First-principles data

| Compound | Case | Method | Result |
|---|---|---|---|
| gaseous Al(N(CH3)2)2(CH3O) | - | PBE0-D3(BJ) | Al–N distance, centre to ligand 1.774 Å; Al–O distance, centre to ligand 1.69 Å; q_IAO(Al) of the central atom 1.29 e; Bader charge on the central Al 2.46 e |
| the gas-phase protolysis Al(C2H5)3 + N2H4 → Al(NH2NH)(C2H5)2 + C2H6 | - | ωB97X-D3(BJ) | distance between the newly bonded Al and N atoms in the first product 1.84 Å; Al–N Mayer bond order in the first product (new bond) 1.38; Al Hirshfeld charge (first product) 0.50 e; H-C bond length in the second product (bond formed by the reaction) 1.10 Å; MBO of the newly formed H–C bond in product 2 0.98 |
| the first transition state in the aqueous cleavage of the Al-N bond of Al(OH)2(H2O)-NHAl(OH)2(H2O) (a cluster model of AlN) by two HF | 3 further explicit waters, etchant at 1 mol/L, its parts already together, a path on which the metal first binds the new group; at this point: Al-F forms and H transfer | B3LYP-D4/C-PCM | internuclear distance of the scissile Al–N bond to the leaving group 1.915 Å; imaginary frequency magnitude 109 cm⁻¹; length of the forming Al–F bond 2.557 Å; attack angle relative to the bond to the leaving group 77 ° |
| transition state of the gas-phase ligand exchange Cu(iPr-amd) + AlCl3 → CuCl + Al(iPr-amd)Cl2 | singlet path, step 2 of 2; iPr-amd: N,N'-diisopropylacetamidinate | ωB97X-D3(BJ) | Al-N internuclear distance for the bond formed in going from reactants to products 1.87 Å; Al-N Mayer bond order (bond formed by the reaction) 1.18 |
| the reactant complex of the gas-phase ligand exchange Ti(N(CH3)2)3Cp + AlH3 → TiH(N(CH3)2)2Cp + AlH2(N(CH3)2) | singlet | ωB97X-D3(BJ) | Al-N internuclear distance for the bond formed in going from reactants to products 2.01 Å; Al-N Mayer bond order (bond formed by the reaction) 0.53 |